{"compound": "monoclinic MgZn3SeTe2S", "space_group": "Pm", "method": "PBEsol", "remark": "without LO-TO splitting", "highest phonon wavenumber at q = 0 (without LO–TO splitting) [1/cm]": 363}
{"compound": "trigonal mercury zinc selenide (HgZnSe2)", "space_group": "P3m1", "method": "Stillinger-Weber (force field)", "remark": "without LO-TO splitting", "highest phonon wavenumber at q = 0 (without LO–TO splitting) [1/cm]": 321}